Calculated properties

At the PET-OMat-S (machine-learned potential) level, Hf2CN4 (space group P-3m1) (-1% uniaxial strain along [0001]) shows a V/N of 12.3 Å^3/atom.